Calculated properties

| Crystal | Symmetry | System | Functional | Remark | ΔE$_f$ relative to the most stable H site (Cu-rich limit set by E$_f$ = 0 for a native defect) [eV] | ΔE$_f$ relative to the most stable H site (Al-rich limit set by E$_f$ = 0 for a native defect) [eV] | Relative formation energy of H (most stable site = 0) at chemical potentials midway between the two limits [eV] |
|---|---|---|---|---|---|---|---|
| CuAl | C2/m | interstitial H next to a vacancy of Cu, vacancy on the 4i Cu site whose nearest neighbor is Al at 2.49 Å, cell with β = 125° | DFT-PBEsol | not checked against measurements | 0.31 | 0.00 | 0.07 |